Calculated properties

BaHfS3 (R-3, #148) by HSE06 => calculated band gap 3.51 eV
CsInSb4 (Pnma, #62), temperature: 300 by Boltzmann equation in PET-MAD, on a structure that the potential relaxed and DFT didn't => relative coherence contribution to the lattice thermal conductivity at 300 K (BTE, machine-learned potential) 7.35 %, MLIP-BTE ratio of four-phonon to total scattering for heat-conducting modes at T = 300 K 17.8 %, Λ_50 at 300 K (phonon BTE, MLIP) 15.2 nm, κ_L along a at 300 K (MLIP, BTE) 0.55 W m-1 K-1, κ_ph,b (300 K, MLIP + BTE) 2.17 W m-1 K-1, MLIP-based BTE lattice thermal conductivity along c at 300 K 0.53 W m-1 K-1
Mo2CF2 (P-3m1, #164) by HSE06 => calculated E_g^dir 2.14 eV
LaY2Si6N11 (P4bm, #100) by an optimally tuned hybrid with spin-orbit coupling => calculated band gap 4.91 eV
Tl2MgNiGaAl9F36 (P-1, #2), (1 0 0) surface by r²SCAN => E_surf 0.77 J m-2
Sc3S4 (Pm-3m, #221), spin-orbit: if heavy by r²SCAN => 300 K resistivity of 8-nm-wide square nanowires from r2SCAN, corrected for spin-orbit interaction where applicable 36.7 μΩ cm
NaLaZn2O4 (P2_1/c, #14) by r²SCAN => net magnetization 0.00 μB/atom
Mn3FeAs4 (P-3m1, #164) by r²SCAN => formation energy from the elements -0.33 eV atom⁻¹
zinc-blende RuC, without spin polarization by r2SCAN+rVV10 => atomic volume 11.6 Å^3/atom
Y5Bi4S (R-3m) by PBEsol => atomic volume 28.2 Å^3/atom
Li6RhH8 (Fm-3m, #225) by r²SCAN => formation energy from the elements -0.46 eV atom⁻¹
Mg3Au4Zn (P4/mmm, #123) by r²SCAN => bulk elastic modulus 100 GPa